Computed values

Compound & Symmetry & Case & Method & Result \\
\hline
trigonal LiBaGaF$_{6}$ & P$\bar{3}$1c & +1% [0001] uniaxial strain & SevenNet-0+D3(BJ) (machine-learned potential) & strain energy E$_{s}$ 0.254 meV per atom; σ (uniaxial, tension positive) 0.549 GPa \\
SiO2 & P6222 & -1.5% biaxial strain in the (10-10) plane & Vashishta (force field) & strain energy E$_{s}$ 1.860 meV per atom; average in-plane normal stress (+ tensile, − compressive) -1.522 GPa \\
rhombohedral ScZnAlO$_{4}$ & R3m & +2% isotropic strain within the (0001) plane & MACE-MPA-0 (machine-learned potential) & strain energy E$_{s}$ 7.593 meV per atom; average in-plane normal stress (+ tensile, − compressive) 5.232 GPa \\
orthorhombic In$_{3}$GaPSb$_{2}$As & Pmm2 & ε = -3% along [001], all other strain components zero & PBE+D3 & strain energy E$_{s}$ 6.229 meV per atom; σ (uniaxial, tension positive) -2.232 GPa \\